Formula  Symmetry  System  Method  Remark  Result
zirconium tantalum tungsten carbide (ZrTa<sub>2</sub>W<sub>3</sub>C<sub>6</sub>)  Cm  -1.6% uniaxial strain parallel to [010]  PET-OMat-S (machine-learned potential)  -  average volume per atom 11.1 Å3/atom
Al<sub>5</sub>As<sub>3</sub>InP<sub>3</sub>  P1  -  PBE+D3(BJ)  -  theoretical bandgap energy 1.50 eV
PtPb2  I4/mmm  -  PBE+D3(BJ)  -  wavenumber of the lowest-lying optical phonon at the Brillouin zone centre (negative if imaginary) 50.39 cm⁻¹
WC-type niobium nitride  P-6m2  +3% uniaxial strain parallel to [1-100]  GGA-PBE  -  wavenumber of the lowest-lying optical phonon at the Brillouin zone centre (negative if imaginary) 488.8 cm⁻¹
Sn3HfZr2O9  Cmmm  -  GGA-PBEsol  -  density 6.809 g cm⁻³; nearest-neighbor distance averaged over all atoms 2.152 Å; a 5.851 Å; b-axis length 17.61 Å; unit-cell parameter c 4.076 Å; d<sub>avg</sub> (Sn site to first-shell neighbours) 2.881 Å
GeS<sub>4</sub>Sn  I-4  +2.4% strain along [100], no Poisson relaxation  MACE-MPA-0 (machine-learned potential)  -  E<sub>strained</sub> − E<sub>unstrained</sub> 1.425 meV atom⁻¹; tension-positive uniaxial stress 0.670 GPa
vanadium nickel silicide (VNiSi)  F-43m  -  PET-OMat-S (machine-learned potential)  -  bulk modulus K 158 GPa
scandium gallium aluminum nitride (ScGaAl<sub>2</sub>N<sub>4</sub>)  P3m1  (0001)-plane biaxial strain: -1.5%  PET-MAD-S 1.6 (machine-learned potential)  -  E<sub>strained</sub> − E<sub>unstrained</sub> 6.317 meV atom⁻¹; average in-plane stress (σ<sub>xx</sub> + σ<sub>yy</sub>)/2 (tensile > 0) -5.972 GPa
BaMgO<sub>8</sub>Sn<sub>2</sub>Sr<sub>2</sub>  P-3m1  -  r²SCAN  -  formation energy -2.44 eV per atom
copper indium gallium oxide (Cu<sub>2</sub>InGaO<sub>4</sub>)  P-3m1  at 3 gigapascals  PW91  doubtful  harmonic average of the effective mass of holes over crystal directions 2.957 m_0
sodium aluminum silicide (NaAlSi)  P4/nmm  -  SevenNet-l3i5 (machine-learned potential)  -  VRH shear modulus G 14.52 GPa; E<sub>Hill</sub> 37.89 GPa; single-crystal elastic constant C11 59.64 GPa; single-crystal elastic constant C12 18.50 GPa; single-crystal elastic constant C13 20.20 GPa; single-crystal elastic constant C33 54.40 GPa
Fe3NiP  Pm-3m  -  PET-OMat-S (machine-learned potential)  -  formation energy 0.46 eV per atom
zinc-blende iron mononitride  -  -  DFT-LDA  doubtful  density of states within about 0.2 eV of the Fermi energy 0.630 states/eV per atom; mean Fermi velocity ⟨v<sub>F</sub>⟩ 3.785 10⁵ m/s
intermetallic Y<sub>3</sub>Ag<sub>4</sub>  R-3  -  GGA-PBEsol  -  density of states within about 0.4 eV of the Fermi energy 0.728 states/eV per atom
scandium niobium gallium antimonide (ScNbGa<sub>2</sub>Sb<sub>2</sub>)  Amm2  (001)-plane biaxial strain: +1.6%  GGA-PBEsol  -  a 3.994 Å; b-axis length 4.004 Å; unit-cell parameter c 14.82 Å; density 7.298 g cm⁻³; nearest-neighbor distance averaged over all atoms 2.832 Å; minimum first-shell coordination distance d<sub>min</sub> of Nb 2.897 Å
calcium copper phosphide (CaCuP)  P6<sub>3</sub>/mmc  -  r²SCAN  -  wavenumber of the lowest-lying optical phonon at the Brillouin zone centre (negative if imaginary) 102.0 cm⁻¹